Compound, Symmetry, System, Method, Remark, Formation energy [eV]
ZrTiGeSi3, C2221, "neutral Si vacancy (14-fold site), 36-atom cell, from the pure elements", r2SCAN+rVV10, doubtful: it includes the strain energy of another functional's geometry, 2.24
Pd6Ge2S, P31m, "neutral v(Pd) center (4-fold site), relative to the pure elements, supercell of 27 atoms", HSE06, doubtful: it includes the strain energy of another functional's geometry, 1.06
SrPb3S4, Cmmm, "neutral v(Sr) center, relative to the pure elements, supercell of 32 atoms", r2SCAN+rVV10, -, 6.69
In5Ga3TeSe7, Pm, "neutral Ga-on-Se antisite (site 4 of 7), 32-atom cell, from the pure elements", rVV10, -, 2.20
Y4Rh3Au, P4/mmm, "neutral v(Rh) center (site 1 of 2), relative to the pure elements, supercell of 32 atoms", PBEsol, -, 1.71
Zn3Ga2Se6, R3, "neutral v(Ga) center (site 1 of 2), relative to the pure elements, supercell of 44 atoms", r2SCAN, -, 4.60
Ta3Ru2Al, P4/mmm, "neutral v(Ru) center, relative to the pure elements, supercell of 24 atoms", SOGGA, doubtful: it includes the strain energy of another functional's geometry, 2.63
platinum ditelluride, Pa-3, "neutral v(Pt) center, Pt-rich case, periodic cell with 24 atoms", PET-OMat-S (machine-learned potential), -, 0.55